DFT results

r²SCAN on r²SCAN+rVV10 geometries predicts that polar orthorhombic Pca2₁ Hf$_{0.5}$Zr$_{0.5}$O$_{2}$ with Sr on an Hf site paired with a vacant O site at the 180° domain wall on (100) (tetragonal distortion pattern reversed, polar layers aligned, cation layers alternating along c, charge state 0, defect pair at (0, 0, 0) and (0.25, -0.25, 0.25) in the nonpolar parent cell, 3-fold coordinated O site, wall area 51 Å² per pair) (remark: not checked against measurements; the wall slides freely from some places) has a binding energy to the wall (positive if they attract) of 1.287 eV.
r²SCAN on r²SCAN+rVV10 geometries predicts that Zr_Zn at the 180° (21-30) domain wall in wurtzite ZnO (IDB* with kinks 2.5 u.c. apart, migration step = shift of the existing kinks, q = +2, A$_{wall}$ = 89 Å² per defect) (remark: not checked against measurements; uncorrected for its images' field, which can attract the wall) has a binding energy to the wall (positive if they attract) of 0.256 eV and a size of its energy difference between the two domains of 0.000 eV.
PBEsol on r²SCAN+rVV10 geometries gives a proton bound to O at the head-to-tail 90° domain wall on (011) in polar orthorhombic (Pca21) Hf0.5Zr0.5O2 (a twin that exchanges b and c, by the operation (a,c,b), cations ordered in planes that alternate along a, charge +1, defect at (0.25, 0.75, 0.75) of the non-polar parent's cell, 3-fold O site, one defect per 75 Å² of wall) (remark: not checked against measurements; the periodic cell distorts the wall's potential step; the wall slides freely from some places; the wall is held partway through a step, so it depends on the defects' spacing; uncorrected for its images' field, which can attract the wall) a binding energy to the wall (positive if they attract) of 0.278 eV.
r²SCAN+rVV10 predicts that In in place of Zn at the 180° domain wall on (21-30) in wurtzite ZnO (an IDB* with a kink every 2½ cells, whose step moves those kinks, charge +1, one defect per 89 Å² of wall) (remark: not checked against measurements; uncorrected for its images' field, which can attract the wall) has a binding energy to the wall (positive if they attract) of 0.034 eV and a size of its energy difference between the two domains of 0.000 eV.
r²SCAN on r²SCAN+rVV10 geometries gives N on the O sublattice at the 180° domain boundary on (010) in polar orthorhombic HfO$_{2}$ (Pca2_1, No. 29) (with the tetragonal pattern kept and the polar layers in register, at -2% biaxial strain across the polar axis, charge -1, defect at (0.25, 0.75, 0.25) of the non-polar parent's cell, 3-fold O site, one defect per 52 Å² of wall) (remark: not checked against measurements; the wall slides freely from some places; the wall is held partway through a step, so it depends on the defects' spacing; uncorrected for its images' field, which can attract the wall) a binding energy to the wall (positive if they attract) of 0.304 eV.
LDA on r²SCAN+rVV10 geometries gives polar orthorhombic Pca2₁ HfO$_{2}$ with an O vacancy at the 180° domain wall on (010) (with the tetragonal pattern kept and the polar layers in register, at +1% biaxial strain across the polar axis, charge +2, defect at (0.25, 0.75, 0.25) of the non-polar parent's cell, 3-fold O site, one defect per 53 Å² of wall) (remark: not checked against measurements; the wall slides freely from some places; the wall is held partway through a step, so it depends on the defects' spacing; uncorrected for its images' field, which can attract the wall) a binding energy to the wall (positive if they attract) of 0.569 eV.
r²SCAN on r²SCAN+rVV10 geometries gives Ge_Ga at the 180° (21-30) domain wall in wurtzite GaN (IDB* with kinks 2.5 u.c. apart, migration step = shift of the existing kinks, q = +1, A$_{wall}$ = 87 Å² per defect) (remark: not checked against measurements; uncorrected for its images' field, which can attract the wall) a binding energy to the wall (positive if they attract) of 0.103 eV and a size of its energy difference between the two domains of 0.000 eV.
HSE06 on r²SCAN+rVV10 geometries gives Al in place of Hf at the 180° domain wall on (010) in polar orthorhombic (Pca21) HfO2 (with the tetragonal pattern kept and the polar layers in register, at +1% biaxial strain across the polar axis, charge -1, defect at (0, 0, 0) of the non-polar parent's cell, one defect per 53 Å² of wall) (remark: not checked against measurements; uncorrected for its images' field, which can attract the wall) a binding energy to the wall (positive if they attract) of 0.546 eV and a size of its energy difference between the two domains of 0.001 eV.
r²SCAN on r²SCAN+rVV10 geometries predicts that Nb on the Hf sublattice at the 180° domain boundary on (100) in polar orthorhombic HfO$_{2}$ (Pca2_1, No. 29) (tetragonal order reversed, polar layers in registry, q = +1 e, defect site (0, 0, 0) referred to the non-polar parent cell, 1 defect / 51 Å² of wall) (remark: not checked against measurements; uncorrected for its images' field, which can attract the wall) has a binding energy to the wall (positive if they attract) of 0.096 eV and a size of its energy difference between the two domains of 0.002 eV.
HSE06 on r²SCAN+rVV10 geometries gives N on the O sublattice at the 180° domain boundary on (010) in polar orthorhombic ZrO$_{2}$ (Pca2_1, No. 29) (DW type: tetragonal pattern conserved with no polar-layer offset, charge: -1, defect position in nonpolar parent cell: (0.25, 0.25, 0.25), site: 4-fold O, DW area per defect: 54 Å²) (remark: not checked against measurements; uncorrected for its images' field, which can attract the wall) a binding energy to the wall (positive if they attract) of 0.000 eV and a size of its energy difference between the two domains of 0.001 eV.